First-principles data

LDA run on CsHO (Pnma) (remark: doubtful: it includes the strain energy of another functional's geometry) finished: heat of formation = -1.54 eV atom⁻¹; vs expt.: CsHO (II): formation enthalpy = -407 kJ/mol, or -1.41 eV/atom
PET-MAD-S 1.6 (machine-learned potential) run on PbCd3Se3S (Cm) finished: heat of formation = -0.69 eV atom⁻¹
PBEsol run on La4PtNiPd2 (Pmm2) finished: heat of formation = -0.73 eV atom⁻¹
PET-OMat-S (machine-learned potential) run on MgAg3Ga3 (R-3) finished: heat of formation = -0.06 eV atom⁻¹
PBEsol run on Fe9AlGa2 (P-3m1) finished: heat of formation = -0.15 eV atom⁻¹
SevenNet-l3i5 (machine-learned potential) run on AgZnPS3O (P1) finished: heat of formation = -0.68 eV atom⁻¹
SevenNet-l3i5 (machine-learned potential) run on ordered Pb4Se1.5S1.5 (C2/m) finished: heat of formation = -0.37 eV atom⁻¹
PET-OMAD-S (machine-learned potential) run on Cd3PbSnSe2Te3 (C2) finished: heat of formation = -0.35 eV atom⁻¹
SevenNet-l3i5 (machine-learned potential) run on Al3NiTe4Br4 (P1) (remark: doubtful: it includes the strain energy of another functional's geometry) finished: heat of formation = -0.61 eV atom⁻¹
PBEsol run on Pd2Au7CuSn6 (Pm) finished: heat of formation = -0.19 eV atom⁻¹
PET-OMat-S (machine-learned potential) run on Ag2SiS3 (P21/c) finished: heat of formation = -0.38 eV atom⁻¹
BEEF-vdW run on Mg2ScSn3 (Cmmm) finished: heat of formation = -0.26 eV atom⁻¹